Computed values

[r2SCAN + a Boltzmann size-effect model] In3Pd2 (No. 164), single-crystalline, (10-11) top surface, I ∥ [-12-10], specularity parameter p = 0 at all surfaces (remark: not checked against measurements; its bulk resistivity comes from a calculation that missed its lab check): thin-film resistivity at 295 K (5 nm thick) = 20.3 μΩ cm, thin-film resistivity at 295 K (10 nm thick) = 14.3 μΩ cm, thin-film resistivity at 295 K (20 nm thick) = 10.9 μΩ cm
[r2SCAN + a Boltzmann size-effect model] BeAu2 (No. 139), (001) single crystal, in-plane transport perpendicular to [100], fully diffuse surface scattering (p = 0) (remark: not checked against measurements; its bulk resistivity comes from a calculation that missed its lab check): thin-film resistivity at 295 K (5 nm thick) = 15.4 μΩ cm, thin-film resistivity at 295 K (10 nm thick) = 11.9 μΩ cm, thin-film resistivity at 295 K (20 nm thick) = 9.96 μΩ cm